Relaxed structures from a DFT study of Ti substituting for Al at the coincidence interface of NiAl(110) with Ta-terminated WC-type TaN(0001)

They can include metastable forms and reference structures, such as a clean host or a free molecule. Learned potentials proposed many of the starting structures, and made any amorphous part.

A periodic cell (Al77N60Ni78Ta80Ti), relaxed in r2SCAN with the first 66 atoms held:
296
Lattice="-8.5906 8.0993 0 -5.7271 -12.149 0 -0.0582 0.4346 23.472" pbc="T T T"
Ni -6.718 -8.091 0.208
Ni -8.602 -3.862 0.227
Ni -9.191 -7.837 0.317
Ni -6.102 -4.305 0.259
Ni -3.56 -4.176 0.258
Ni -12.082 -3.805 0.308
Ni -11.728 -0.152 0.332
Ni -0.564 -0.095 0.284
Ni -8.913 0.208 0.302
Ni -9.167 4.173 0.252
Ni -5.968 4.305 0.345
Al -4.942 -9.923 0.364
Al -4.818 -6.424 0.356
Al -10.448 -5.653 0.384
Al -2.179 -2.166 0.442
Al -10.343 -2.115 0.378
Al -7.555 -1.764 0.414
Al -1.997 1.885 0.4
Al -10.459 2.085 0.374
Al -7.443 2.376 0.408
Al -7.668 6.096 0.378
Al -4.993 -2.033 0.492
Ni -3.462 -0.178 0.512
Ni -6.156 0.343 0.475
Al -4.598 2.141 0.517
Al -7.687 -6.005 0.758
N -4.347 -6.405 20.047
N -5.057 -9.253 20.054
N -7.192 -7.238 20.104
N -9.377 -5.212 20.108
N -6.496 -4.389 20.088
N -3.619 -3.574 20.053
N -11.529 -3.186 20.069
N -8.662 -2.391 20.101
N -5.774 -1.571 20.094
N -2.891 -0.736 20.09
N -10.801 -0.348 20.075
N -7.946 0.446 20.101
N -5.075 1.257 20.11
N -2.199 2.089 20.079
N -10.095 2.502 20.054
N -7.24 3.281 20.074
N -4.354 4.089 20.077
N -9.35 5.323 20.077
N -6.504 6.116 20.08
N -8.64 8.171 20.066
Ta -6.258 -10.439 21.516
Ta -8.389 -8.433 21.543
Ta -5.473 -7.631 21.539
Ta -10.57 -6.49 21.504
Ta -4.807 -4.744 21.475
Ta -12.706 -4.4 21.525
Ta -6.971 -2.798 21.55
Ta -4.045 -1.955 21.532
Ta -12.017 -1.556 21.528
Ta -1.183 -1.141 21.531
Ta -9.159 -0.771 21.541
Ta -11.3 1.288 21.519
Ta -8.502 2.066 21.524
Ta -5.632 2.887 21.543
Ta -10.563 4.123 21.522
Ta -7.689 4.861 21.549
Ta -7.681 -5.612 21.599
Ta -9.924 -3.611 21.555
Ta -6.274 0.002 21.598
Ta -3.388 0.92 21.597
Ni -3.38 -6.101 2.349
Ni -11.928 -1.972 2.341
Ni -6.304 -10.11 2.408
Al -4.817 -8.116 2.393
Ni -11.885 -5.939 2.376
Al -4.811 -4.051 2.413
Al -13.408 -3.99 2.356
Al -1.968 -4.04 2.372
Al -10.445 -3.923 2.401
Ni -8.965 -1.927 2.431
Al -1.955 -0.011 2.426
Al -10.434 0.055 2.371
Al -7.606 0.131 2.449
Ni -9.017 2.123 2.375
Al -7.604 4.18 2.376
Ni -9.122 6.113 2.38
Al -7.7 -8.071 2.471
Ni -6.167 -6.07 2.54
Al -7.588 -3.968 2.47
Ni -3.46 -2.011 2.509
Ni -6.227 -1.932 2.542
Al -4.807 0.069 2.518
Ni -3.34 2.05 2.528
Ni -6.151 2.143 2.495
Al -4.756 4.152 2.455
Ni -9.133 -5.99 2.581
Ni -11.937 -3.955 4.379
Ni -3.367 -3.967 4.424
Al -13.372 -1.962 4.39
Al -10.484 -1.959 4.41
Al -1.921 -1.974 4.444
Ni -11.908 0.046 4.382
Ni -0.492 0.044 4.415
Al -10.498 2.092 4.393
Ni -9.065 4.124 4.371
Ni -6.2 4.108 4.445
Al -7.629 6.144 4.402
Al -7.646 -10.067 4.485
Ni -9.097 -8.023 4.515
Ni -6.222 -8.037 4.455
Al -10.538 -5.998 4.522
Al -7.651 -6.016 4.524
Al -4.749 -6.029 4.465
Ni -9.063 -3.994 4.479
Ni -6.216 -4.019 4.492
Al -7.644 -1.965 4.522
Al -4.816 -1.96 4.539
Ni -3.361 0.041 4.504
Ni -9.053 0.072 4.455
Ni -6.23 0.078 4.533
Al -7.641 2.107 4.47
Al -4.78 2.089 4.538
Ni -6.185 -10.028 6.433
Al -4.744 -8.022 6.425
Ni -3.335 -5.969 6.437
Al -13.373 -3.973 6.404
Ni -11.925 -1.967 6.414
Al -10.507 0.068 6.433
Al -10.487 4.123 6.42
Al -7.617 4.099 6.444
Ni -9.043 6.138 6.443
Al -7.637 -8.017 6.515
Ni -11.972 -5.989 6.509
Ni -6.195 -6.014 6.52
Al -10.519 -4.001 6.473
Al -7.655 -3.987 6.546
Al -4.807 -3.964 6.468
Ni -9.103 -1.977 6.502
Ni -3.324 -1.962 6.496
Al -7.67 0.057 6.543
Al -1.908 0.081 6.457
Ni -9.091 2.096 6.462
Ni -3.344 2.111 6.535
Al -4.799 4.117 6.548
Ni -9.086 -6.01 6.573
Ni -6.249 -1.955 6.575
Al -4.778 0.057 6.553
Ni -6.21 2.055 6.568
Ni -12.021 -4.022 8.435
Ni -3.387 -3.934 8.385
Al -13.354 -1.942 8.44
Ni -11.909 0.044 8.43
Ni -0.473 0.105 8.403
Ni -9.024 4.091 8.39
Al -7.574 -9.979 8.524
Ni -6.111 -7.962 8.468
Al -4.738 -5.954 8.499
Al -10.54 -2.029 8.505
Al -1.841 -1.927 8.484
Ni -9.182 0.015 8.529
Ni -3.237 0.099 8.531
Al -7.715 2.017 8.548
Al -10.548 2.075 8.471
Al -7.669 6.1 8.532
Ni -9.031 -8.005 8.583
Al -10.568 -6.072 8.568
Al -7.61 -5.947 8.579
Ni -9.145 -4.02 8.568
Ni -6.168 -3.92 8.58
Al -7.708 -1.977 8.586
Al -4.737 -1.887 8.55
Ni -6.25 0.052 8.621
Ti -4.736 2.072 8.629
Ni -6.265 4.033 8.597
Al -10.518 4.135 10.194
Al -13.574 -4.022 10.438
Ni -6.086 -9.778 10.489
Al -4.58 -7.949 10.461
Al -7.429 -7.773 10.548
Al -10.765 -4.237 10.513
Ni -11.984 -2.222 10.462
Al -10.593 -0.13 10.55
Al -1.834 0.266 10.539
Ni -5.984 -5.815 10.598
Ni -3.467 -5.766 10.62
Al -7.674 -4.016 10.575
Al -4.719 -3.613 10.57
Ni -6.388 -1.784 10.644
Al -4.646 -0.104 10.588
Al -7.836 0.198 10.588
Ni -6.047 1.883 10.642
Al -7.704 3.719 10.593
Al -4.743 4.142 10.594
Ni -9.128 -5.962 10.697
Ni -9.174 -2.116 10.668
Ni -2.897 -1.841 10.712
Ni -3.171 2.246 10.676
Ni -8.98 5.872 10.699
Ni -6.463 5.957 10.702
Ni -9.597 2.034 10.75
Ta -6.293 -10.522 12.834
Ta -11.993 -1.503 12.83
Ta -10.554 4.107 12.825
Ta -8.498 -8.45 12.915
Ta -5.63 -7.642 12.89
Ta -10.556 -6.4 12.901
Ta -7.681 -5.664 12.885
Ta -4.846 -4.87 12.923
Ta -12.639 -4.389 12.888
Ta -9.777 -3.558 12.895
Ta -6.979 -2.779 12.907
Ta -4.19 -1.994 12.871
Ta -1.247 -1.184 12.882
Ta -9.119 -0.719 12.909
Ta -6.279 0.064 12.904
Ta -3.427 0.857 12.892
Ta -11.255 1.283 12.876
Ta -8.332 2.087 12.888
Ta -5.567 2.913 12.911
Ta -7.666 4.973 12.948
N -5.08 -9.271 14.322
N -9.346 -5.202 14.35
N -3.651 -3.592 14.32
N -11.485 -3.162 14.331
N -2.934 -0.767 14.33
N -10.79 -0.341 14.343
N -2.223 2.071 14.338
N -10.057 2.481 14.319
N -9.359 5.33 14.339
N -8.642 8.15 14.33
N -7.239 -7.246 14.365
N -4.355 -6.439 14.352
N -6.505 -4.411 14.355
N -8.64 -2.358 14.361
N -5.799 -1.566 14.361
N -7.916 0.465 14.373
N -5.071 1.274 14.359
N -7.207 3.314 14.38
N -4.366 4.124 14.378
N -6.481 6.146 14.368
Ta -11.988 -1.56 15.749
Ta -10.556 4.107 15.741
Ta -6.262 -10.476 15.751
Ta -8.414 -8.452 15.781
Ta -5.549 -7.646 15.764
Ta -10.554 -6.413 15.785
Ta -7.695 -5.613 15.781
Ta -4.83 -4.807 15.769
Ta -12.701 -4.386 15.763
Ta -9.837 -3.579 15.773
Ta -6.977 -2.779 15.783
Ta -4.115 -1.97 15.764
Ta -1.254 -1.156 15.761
Ta -9.123 -0.747 15.78
Ta -6.261 0.058 15.786
Ta -3.4 0.863 15.775
Ta -11.271 1.273 15.759
Ta -8.407 2.089 15.775
Ta -5.546 2.895 15.789
Ta -7.693 4.924 15.786
N -5.067 -9.259 17.198
N -7.217 -7.232 17.221
N -4.352 -6.426 17.201
N -9.358 -5.206 17.225
N -6.505 -4.401 17.221
N -3.631 -3.584 17.199
N -11.509 -3.179 17.207
N -8.647 -2.373 17.224
N -5.782 -1.564 17.223
N -2.919 -0.751 17.213
N -10.795 -0.348 17.207
N -7.929 0.459 17.225
N -5.066 1.267 17.23
N -2.204 2.078 17.214
N -10.08 2.491 17.199
N -7.216 3.294 17.225
N -4.353 4.102 17.226
N -9.367 5.324 17.206
N -6.499 6.136 17.218
N -8.645 8.159 17.201
Ta -6.259 -10.467 18.643
Ta -5.545 -7.631 18.648
Ta -4.829 -4.796 18.637
Ta -12.704 -4.398 18.648
Ta -11.989 -1.56 18.644
Ta -11.274 1.277 18.641
Ta -10.555 4.115 18.637
Ta -8.408 -8.448 18.664
Ta -10.557 -6.427 18.66
Ta -7.693 -5.613 18.683
Ta -9.843 -3.591 18.665
Ta -6.981 -2.778 18.669
Ta -4.109 -1.958 18.656
Ta -1.246 -1.15 18.652
Ta -9.127 -0.758 18.664
Ta -6.26 0.051 18.68
Ta -3.396 0.868 18.674
Ta -8.413 2.076 18.657
Ta -5.548 2.881 18.671
Ta -7.695 4.916 18.659

A periodic cell (Al77N60Ni78Ta80Ti), relaxed in r2SCAN with the first 66 atoms held:
296
Lattice="-8.5906 8.0993 0 -5.7271 -12.149 0 -0.0582 0.4346 23.472" pbc="T T T"
Ni -6.718 -8.091 0.208
Ni -8.602 -3.862 0.227
Ni -9.191 -7.837 0.317
Ni -6.102 -4.305 0.259
Ni -3.56 -4.176 0.258
Ni -12.082 -3.805 0.308
Ni -11.728 -0.152 0.332
Ni -0.564 -0.095 0.284
Ni -8.913 0.208 0.302
Ni -9.167 4.173 0.252
Ni -5.968 4.305 0.345
Al -4.942 -9.923 0.364
Al -4.818 -6.424 0.356
Al -10.448 -5.653 0.384
Al -2.179 -2.166 0.442
Al -10.343 -2.115 0.378
Al -7.555 -1.764 0.414
Al -1.997 1.885 0.4
Al -10.459 2.085 0.374
Al -7.443 2.376 0.408
Al -7.668 6.096 0.378
Al -4.993 -2.033 0.492
Ni -3.462 -0.178 0.512
Ni -6.156 0.343 0.475
Al -4.598 2.141 0.517
Al -7.687 -6.005 0.758
N -4.347 -6.405 20.047
N -5.057 -9.253 20.054
N -7.192 -7.238 20.104
N -9.377 -5.212 20.108
N -6.496 -4.389 20.088
N -3.619 -3.574 20.053
N -11.529 -3.186 20.069
N -8.662 -2.391 20.101
N -5.774 -1.571 20.094
N -2.891 -0.736 20.09
N -10.801 -0.348 20.075
N -7.946 0.446 20.101
N -5.075 1.257 20.11
N -2.199 2.089 20.079
N -10.095 2.502 20.054
N -7.24 3.281 20.074
N -4.354 4.089 20.077
N -9.35 5.323 20.077
N -6.504 6.116 20.08
N -8.64 8.171 20.066
Ta -6.258 -10.439 21.516
Ta -8.389 -8.433 21.543
Ta -5.473 -7.631 21.539
Ta -10.57 -6.49 21.504
Ta -4.807 -4.744 21.475
Ta -12.706 -4.4 21.525
Ta -6.971 -2.798 21.55
Ta -4.045 -1.955 21.532
Ta -12.017 -1.556 21.528
Ta -1.183 -1.141 21.531
Ta -9.159 -0.771 21.541
Ta -11.3 1.288 21.519
Ta -8.502 2.066 21.524
Ta -5.632 2.887 21.543
Ta -10.563 4.123 21.522
Ta -7.689 4.861 21.549
Ta -7.681 -5.612 21.599
Ta -9.924 -3.611 21.555
Ta -6.274 0.002 21.598
Ta -3.388 0.92 21.597
Ni -3.384 -6.098 2.348
Ni -11.93 -1.969 2.34
Ni -6.306 -10.106 2.408
Al -4.82 -8.113 2.393
Ni -11.889 -5.937 2.378
Al -13.411 -3.986 2.356
Al -4.813 -4.048 2.412
Al -1.971 -4.037 2.373
Al -10.45 -3.92 2.401
Ni -8.967 -1.923 2.432
Al -1.959 -0.008 2.426
Al -10.439 0.059 2.371
Al -7.608 0.137 2.45
Ni -9.021 2.128 2.375
Al -7.606 4.182 2.377
Ni -9.125 6.115 2.382
Al -7.704 -8.065 2.472
Ni -6.17 -6.069 2.538
Al -7.592 -3.964 2.471
Ni -3.463 -2.005 2.51
Ni -6.231 -1.929 2.543
Al -4.809 0.074 2.515
Ni -6.154 2.147 2.492
Ni -3.341 2.056 2.525
Al -4.759 4.156 2.454
Ni -9.137 -5.986 2.58
Al -4.792 -10.054 4.388
Ni -3.371 -3.96 4.424
Ni -11.946 -3.946 4.38
Al -10.491 -1.952 4.412
Al -1.924 -1.967 4.445
Ni -11.915 0.053 4.384
Ni -9.061 0.083 4.45
Ni -0.499 0.051 4.41
Al -10.502 2.099 4.393
Ni -9.07 4.131 4.374
Ni -6.201 4.114 4.449
Al -7.635 6.151 4.404
Al -7.653 -10.06 4.481
Ni -9.105 -8.016 4.517
Ni -6.23 -8.028 4.455
Al -10.544 -5.987 4.521
Al -7.657 -6.005 4.526
Al -4.755 -6.022 4.464
Ni -9.071 -3.986 4.476
Ni -6.216 -4.013 4.488
Al -7.648 -1.954 4.529
Al -4.819 -1.953 4.537
Ni -6.227 0.095 4.532
Ni -3.37 0.051 4.507
Al -7.643 2.115 4.472
Al -4.782 2.1 4.529
Ni -6.21 -10.013 6.432
Al -4.758 -8.011 6.426
Ni -3.339 -5.958 6.437
Al -13.388 -3.962 6.402
Ni -11.947 -1.952 6.408
Al -10.512 0.076 6.435
Al -10.493 4.14 6.423
Al -7.622 4.114 6.444
Ni -9.047 6.149 6.444
Al -7.65 -8 6.509
Ni -11.978 -5.978 6.511
Ni -6.2 -6.004 6.516
Al -10.53 -3.984 6.478
Al -7.661 -3.979 6.543
Al -4.815 -3.949 6.471
Ni -9.101 -1.966 6.518
Ni -3.331 -1.944 6.494
Al -7.672 0.08 6.536
Al -1.913 0.087 6.455
Ni -9.099 2.116 6.464
Ni -3.34 2.121 6.516
Ni -9.108 -6.007 6.575
Ni -6.251 -1.927 6.59
Al -4.779 0.08 6.558
Ni -6.212 2.081 6.552
Al -4.806 4.126 6.551
Ni -12.057 -4.006 8.434
Ni -3.386 -3.929 8.382
Al -13.386 -1.923 8.432
Ni -11.927 0.061 8.427
Ni -0.492 0.124 8.404
Ni -9.021 4.096 8.397
Al -7.603 -9.966 8.517
Ni -6.147 -7.944 8.471
Al -4.744 -5.949 8.497
Al -10.571 -2.016 8.507
Al -1.852 -1.908 8.484
Ni -9.183 0.045 8.53
Ni -3.239 0.124 8.531
Al -7.703 2.033 8.541
Al -10.56 2.095 8.473
Al -7.674 6.102 8.535
Ni -9.043 -7.984 8.58
Al -10.588 -6.055 8.573
Al -7.629 -5.93 8.576
Ni -9.155 -3.998 8.571
Ni -6.176 -3.913 8.585
Ti -7.695 -1.943 8.633
Al -4.725 -1.874 8.556
Ni -6.222 0.084 8.618
Al -4.718 2.099 8.58
Ni -6.266 4.032 8.598
Al -10.525 4.154 10.195
Al -13.593 -4.018 10.444
Ni -12.053 -2.183 10.444
Ni -6.142 -9.753 10.486
Al -4.598 -7.944 10.454
Al -10.793 -4.184 10.506
Al -10.602 -0.118 10.546
Al -1.842 0.28 10.542
Al -7.46 -7.733 10.553
Ni -5.971 -5.818 10.599
Ni -3.466 -5.758 10.622
Al -7.693 -4.039 10.591
Al -4.728 -3.607 10.571
Al -4.64 -0.066 10.578
Al -7.826 0.243 10.597
Ni -6.016 1.909 10.615
Al -7.701 3.722 10.596
Al -4.758 4.121 10.582
Ni -9.211 -5.957 10.706
Ni -9.202 -2.108 10.682
Ni -6.366 -1.763 10.665
Ni -2.903 -1.821 10.715
Ni -3.19 2.258 10.66
Ni -8.974 5.873 10.702
Ni -6.443 5.962 10.701
Ni -9.604 2.05 10.75
Ta -6.278 -10.525 12.831
Ta -11.977 -1.51 12.825
Ta -10.55 4.108 12.826
Ta -8.494 -8.461 12.909
Ta -5.63 -7.646 12.889
Ta -10.555 -6.408 12.903
Ta -7.68 -5.672 12.884
Ta -4.844 -4.871 12.921
Ta -12.634 -4.39 12.887
Ta -9.771 -3.573 12.905
Ta -6.977 -2.778 12.904
Ta -4.185 -1.991 12.877
Ta -1.242 -1.181 12.882
Ta -9.112 -0.719 12.911
Ta -6.275 0.065 12.902
Ta -3.423 0.853 12.892
Ta -11.249 1.286 12.876
Ta -8.329 2.089 12.888
Ta -5.565 2.909 12.911
Ta -7.666 4.972 12.952
N -5.073 -9.272 14.319
N -4.352 -6.441 14.35
N -3.648 -3.592 14.32
N -11.478 -3.166 14.335
N -2.93 -0.769 14.333
N -10.784 -0.342 14.342
N -2.217 2.066 14.336
N -10.054 2.481 14.319
N -9.356 5.33 14.34
N -8.636 8.148 14.331
N -7.235 -7.249 14.363
N -9.345 -5.208 14.354
N -6.502 -4.414 14.352
N -8.637 -2.36 14.364
N -5.796 -1.567 14.36
N -7.914 0.465 14.374
N -5.067 1.272 14.358
N -7.206 3.315 14.382
N -4.362 4.12 14.376
N -6.479 6.144 14.37
Ta -6.258 -10.477 15.75
Ta -11.984 -1.561 15.748
Ta -10.554 4.107 15.742
Ta -8.41 -8.455 15.779
Ta -5.545 -7.648 15.762
Ta -10.551 -6.416 15.787
Ta -7.692 -5.616 15.781
Ta -4.828 -4.808 15.768
Ta -12.697 -4.388 15.764
Ta -9.834 -3.582 15.777
Ta -6.975 -2.781 15.783
Ta -4.113 -1.971 15.765
Ta -1.251 -1.157 15.761
Ta -9.119 -0.748 15.781
Ta -6.258 0.057 15.786
Ta -3.397 0.861 15.774
Ta -11.268 1.272 15.758
Ta -8.405 2.088 15.776
Ta -5.544 2.893 15.789
Ta -7.691 4.923 15.788
N -5.065 -9.26 17.198
N -7.215 -7.234 17.221
N -4.351 -6.427 17.2
N -9.356 -5.208 17.226
N -6.504 -4.402 17.22
N -3.63 -3.585 17.199
N -11.507 -3.18 17.208
N -8.644 -2.374 17.225
N -5.781 -1.565 17.224
N -2.917 -0.751 17.214
N -10.794 -0.349 17.207
N -7.928 0.459 17.226
N -5.064 1.266 17.229
N -2.202 2.077 17.213
N -10.078 2.491 17.199
N -7.214 3.293 17.225
N -4.351 4.1 17.226
N -9.365 5.323 17.206
N -6.497 6.135 17.219
N -8.643 8.159 17.201
Ta -6.258 -10.467 18.643
Ta -5.543 -7.631 18.648
Ta -4.829 -4.797 18.637
Ta -12.703 -4.398 18.649
Ta -11.988 -1.561 18.644
Ta -11.273 1.276 18.641
Ta -10.554 4.115 18.637
Ta -8.407 -8.448 18.663
Ta -10.556 -6.428 18.66
Ta -7.692 -5.614 18.682
Ta -9.841 -3.592 18.666
Ta -6.98 -2.779 18.669
Ta -4.108 -1.959 18.657
Ta -1.245 -1.15 18.652
Ta -9.126 -0.758 18.664
Ta -6.26 0.051 18.68
Ta -3.395 0.868 18.673
Ta -8.413 2.076 18.657
Ta -5.547 2.88 18.671
Ta -7.694 4.916 18.659

A periodic cell (Al77N60Ni78Ta80Ti), relaxed in r2SCAN with the first 66 atoms held:
296
Lattice="-8.5906 8.0993 0 -5.7271 -12.149 0 -0.0582 0.4346 23.472" pbc="T T T"
Ni -6.718 -8.091 0.208
Ni -8.602 -3.862 0.227
Ni -9.191 -7.837 0.317
Ni -6.102 -4.305 0.259
Ni -3.56 -4.176 0.258
Ni -12.082 -3.805 0.308
Ni -11.728 -0.152 0.332
Ni -0.564 -0.095 0.284
Ni -8.913 0.208 0.302
Ni -9.167 4.173 0.252
Ni -5.968 4.305 0.345
Al -4.942 -9.923 0.364
Al -4.818 -6.424 0.356
Al -10.448 -5.653 0.384
Al -2.179 -2.166 0.442
Al -10.343 -2.115 0.378
Al -7.555 -1.764 0.414
Al -1.997 1.885 0.4
Al -10.459 2.085 0.374
Al -7.443 2.376 0.408
Al -7.668 6.096 0.378
Al -4.993 -2.033 0.492
Ni -3.462 -0.178 0.512
Ni -6.156 0.343 0.475
Al -4.598 2.141 0.517
Al -7.687 -6.005 0.758
N -4.347 -6.405 20.047
N -5.057 -9.253 20.054
N -7.192 -7.238 20.104
N -9.377 -5.212 20.108
N -6.496 -4.389 20.088
N -3.619 -3.574 20.053
N -11.529 -3.186 20.069
N -8.662 -2.391 20.101
N -5.774 -1.571 20.094
N -2.891 -0.736 20.09
N -10.801 -0.348 20.075
N -7.946 0.446 20.101
N -5.075 1.257 20.11
N -2.199 2.089 20.079
N -10.095 2.502 20.054
N -7.24 3.281 20.074
N -4.354 4.089 20.077
N -9.35 5.323 20.077
N -6.504 6.116 20.08
N -8.64 8.171 20.066
Ta -6.258 -10.439 21.516
Ta -8.389 -8.433 21.543
Ta -5.473 -7.631 21.539
Ta -10.57 -6.49 21.504
Ta -4.807 -4.744 21.475
Ta -12.706 -4.4 21.525
Ta -6.971 -2.798 21.55
Ta -4.045 -1.955 21.532
Ta -12.017 -1.556 21.528
Ta -1.183 -1.141 21.531
Ta -9.159 -0.771 21.541
Ta -11.3 1.288 21.519
Ta -8.502 2.066 21.524
Ta -5.632 2.887 21.543
Ta -10.563 4.123 21.522
Ta -7.689 4.861 21.549
Ta -7.681 -5.612 21.599
Ta -9.924 -3.611 21.555
Ta -6.274 0.002 21.598
Ta -3.388 0.92 21.597
Ni -11.927 -1.971 2.34
Ni -6.302 -10.108 2.407
Al -4.814 -8.116 2.395
Ni -3.379 -6.101 2.35
Ni -11.883 -5.937 2.376
Al -13.407 -3.987 2.357
Al -4.808 -4.048 2.412
Al -1.968 -4.039 2.372
Al -10.441 -3.92 2.399
Ni -8.961 -1.923 2.43
Al -1.956 -0.008 2.426
Al -10.433 0.056 2.372
Ni -9.017 2.126 2.375
Al -7.602 4.181 2.378
Ni -9.123 6.115 2.381
Al -7.697 -8.067 2.472
Ni -6.163 -6.07 2.538
Al -7.582 -3.963 2.467
Ni -3.459 -2.007 2.51
Ni -6.224 -1.925 2.542
Al -7.604 0.137 2.451
Al -4.804 0.074 2.517
Ni -6.149 2.146 2.492
Ni -3.337 2.056 2.526
Al -4.753 4.154 2.453
Ni -9.131 -5.986 2.579
Ni -3.365 -3.962 4.424
Ni -11.934 -3.949 4.374
Al -13.372 -1.96 4.393
Al -10.479 -1.954 4.41
Al -1.92 -1.969 4.446
Ni -11.906 0.048 4.387
Ni -0.494 0.052 4.409
Al -10.495 2.094 4.396
Ni -9.068 4.127 4.367
Ni -6.19 4.111 4.445
Al -7.629 6.149 4.408
Al -7.645 -10.062 4.484
Ni -9.095 -8.02 4.518
Ni -6.219 -8.032 4.457
Al -10.532 -5.99 4.515
Al -7.643 -6.012 4.52
Al -4.746 -6.025 4.465
Ni -9.053 -3.988 4.476
Ni -6.211 -4.014 4.49
Al -7.637 -1.958 4.521
Al -4.814 -1.956 4.536
Ni -3.363 0.05 4.51
Ni -9.048 0.076 4.457
Ni -6.222 0.089 4.537
Al -7.637 2.114 4.472
Al -4.775 2.095 4.531
Ni -6.198 -10.017 6.437
Al -4.743 -8.016 6.427
Ni -3.334 -5.962 6.441
Al -13.372 -3.967 6.401
Ni -11.921 -1.952 6.411
Al -10.502 0.074 6.436
Al -10.485 4.132 6.424
Al -7.613 4.102 6.436
Al -7.635 -8.008 6.513
Ni -11.955 -5.983 6.512
Ni -6.191 -6.007 6.521
Al -10.51 -3.988 6.468
Al -7.646 -3.978 6.545
Al -4.806 -3.956 6.471
Ni -9.083 -1.965 6.5
Ni -3.337 -1.95 6.495
Al -7.659 0.069 6.54
Al -1.903 0.083 6.459
Ni -9.09 2.093 6.468
Ni -3.334 2.115 6.523
Ni -9.04 6.141 6.456
Ni -9.076 -6.008 6.562
Ni -6.237 -1.936 6.578
Al -4.771 0.073 6.56
Ni -6.201 2.064 6.553
Al -4.793 4.12 6.552
Ni -12.009 -3.986 8.419
Ni -3.39 -3.934 8.392
Al -13.359 -1.927 8.437
Ni -11.908 0.048 8.434
Ni -0.47 0.116 8.406
Ni -9.012 4.08 8.391
Al -7.587 -9.974 8.524
Ni -6.123 -7.956 8.471
Al -4.741 -5.95 8.502
Al -10.518 -2.004 8.493
Al -1.862 -1.909 8.483
Ni -9.161 0.037 8.527
Ni -3.244 0.118 8.538
Al -7.688 2.025 8.546
Al -10.552 2.078 8.477
Ni -9.019 -8.002 8.583
Al -10.536 -6.061 8.564
Al -7.615 -5.94 8.578
Ni -9.127 -3.997 8.565
Ni -6.17 -3.912 8.585
Al -7.688 -1.956 8.59
Al -4.732 -1.882 8.557
Ni -6.228 0.068 8.614
Al -4.713 2.08 8.587
Ni -6.249 4.021 8.595
Ti -7.642 6.091 8.566
Al -10.499 4.155 10.197
Ni -11.963 -2.181 10.437
Ni -6.107 -9.754 10.493
Al -4.577 -7.936 10.466
Al -10.774 -4.222 10.497
Al -13.571 -3.958 10.453
Al -10.581 -0.113 10.547
Al -1.831 0.275 10.546
Al -7.439 -7.753 10.55
Ni -5.98 -5.806 10.601
Ni -3.459 -5.752 10.615
Al -7.678 -4.016 10.576
Al -4.714 -3.609 10.573
Ni -6.373 -1.77 10.649
Al -4.641 -0.081 10.58
Al -7.822 0.217 10.591
Ni -6.015 1.887 10.624
Al -7.69 3.723 10.59
Al -4.747 4.12 10.583
Ni -9.153 -5.966 10.706
Ni -9.159 -2.104 10.666
Ni -2.896 -1.825 10.721
Ni -3.185 2.25 10.66
Ni -8.97 5.899 10.713
Ni -6.449 5.948 10.719
Ni -9.598 2.046 10.754
Ta -6.292 -10.526 12.837
Ta -11.994 -1.508 12.822
Ta -10.562 4.109 12.831
Ta -8.5 -8.455 12.907
Ta -5.634 -7.646 12.892
Ta -10.55 -6.404 12.911
Ta -7.68 -5.666 12.886
Ta -4.85 -4.872 12.922
Ta -12.636 -4.399 12.888
Ta -9.775 -3.566 12.89
Ta -6.98 -2.777 12.905
Ta -4.195 -1.993 12.876
Ta -1.253 -1.18 12.894
Ta -9.118 -0.719 12.907
Ta -6.279 0.065 12.901
Ta -3.43 0.854 12.891
Ta -11.257 1.283 12.875
Ta -8.331 2.091 12.884
Ta -5.57 2.912 12.913
Ta -7.672 4.973 12.948
N -5.08 -9.272 14.321
N -3.654 -3.592 14.322
N -11.485 -3.167 14.329
N -2.937 -0.769 14.334
N -10.793 -0.342 14.339
N -2.224 2.069 14.337
N -10.059 2.481 14.318
N -9.364 5.329 14.344
N -8.643 8.148 14.335
N -7.24 -7.247 14.364
N -4.357 -6.44 14.351
N -9.346 -5.204 14.353
N -6.506 -4.412 14.355
N -8.641 -2.36 14.359
N -5.801 -1.567 14.361
N -7.918 0.465 14.37
N -5.072 1.273 14.358
N -7.21 3.316 14.381
N -4.366 4.122 14.378
N -6.481 6.143 14.371
Ta -11.989 -1.562 15.747
Ta -10.558 4.106 15.743
Ta -6.263 -10.477 15.752
Ta -8.414 -8.453 15.78
Ta -5.55 -7.648 15.763
Ta -10.554 -6.415 15.788
Ta -7.696 -5.614 15.782
Ta -4.832 -4.807 15.769
Ta -12.702 -4.388 15.764
Ta -9.838 -3.581 15.772
Ta -6.979 -2.78 15.783
Ta -4.117 -1.971 15.766
Ta -1.255 -1.157 15.765
Ta -9.124 -0.748 15.778
Ta -6.262 0.058 15.785
Ta -3.402 0.862 15.775
Ta -11.272 1.272 15.757
Ta -8.409 2.088 15.774
Ta -5.547 2.894 15.789
Ta -7.695 4.923 15.788
N -5.067 -9.26 17.198
N -7.218 -7.233 17.221
N -4.353 -6.427 17.201
N -9.359 -5.206 17.226
N -6.506 -4.402 17.221
N -3.633 -3.585 17.2
N -11.509 -3.18 17.207
N -8.648 -2.374 17.223
N -5.784 -1.564 17.224
N -2.921 -0.751 17.215
N -10.796 -0.349 17.205
N -7.931 0.459 17.224
N -5.067 1.267 17.23
N -2.205 2.078 17.213
N -10.081 2.49 17.199
N -7.217 3.293 17.225
N -4.354 4.1 17.226
N -9.367 5.323 17.208
N -6.499 6.135 17.219
N -8.646 8.159 17.203
Ta -6.26 -10.467 18.643
Ta -5.545 -7.631 18.648
Ta -4.83 -4.797 18.638
Ta -12.704 -4.398 18.649
Ta -11.989 -1.561 18.643
Ta -11.274 1.276 18.64
Ta -10.555 4.115 18.637
Ta -8.408 -8.448 18.664
Ta -10.557 -6.427 18.66
Ta -7.694 -5.614 18.683
Ta -9.843 -3.591 18.665
Ta -6.981 -2.778 18.669
Ta -4.11 -1.958 18.657
Ta -1.247 -1.15 18.653
Ta -9.128 -0.758 18.663
Ta -6.261 0.051 18.68
Ta -3.397 0.868 18.674
Ta -8.414 2.076 18.657
Ta -5.548 2.88 18.671
Ta -7.696 4.916 18.659
